Calculated properties

* cubic tungsten (W) (space group Im-3m), S in an interstitial position (S$_\text{i}$), most stable position, S coordination: 6 W: r2SCAN ħω_min of the three S normal modes (frozen host) 45 meV, intermediate ħω of the three localized S modes in a rigid host lattice 45 meV, highest vibrational mode energy ħω of S (host atoms fixed) 82 meV